First-principles data

| Formula | Space group | Case | Functional | Result |
|---|---|---|---|---|
| ordered Ta0.5Nb0.5As | Imm2, orthorhombic | neutral arsenic vacancy (next to 2 Nb and 4 Ta), biaxially strained by -2.4% in the (001) plane (tetragonal {001}), cell of 36 atoms, relative to the elemental phases | SOGGA11 | formation energy 3.72 eV |
| ordered Cd0.5Hg0.5Te | P3m1, trigonal | - | HSE06 | volume 35.4 Å³/atom |
| AlGePt4Sc2 | Amm2, orthorhombic | neutral platinum vacancy (next to 1 Al, 2 Ge, 4 Pt and 4 Sc), 24-atom host supercell, chemical potentials taken from the elemental phases | SevenNet-0 (machine-learned potential) | formation energy 1.50 eV |
| InSn | Pmmn, orthorhombic | substitutional zinc on the indium site, Zn doping level: 25% | r²SCAN | density of states within about 0.4 eV of the Fermi level 0.458 states/eV per atom |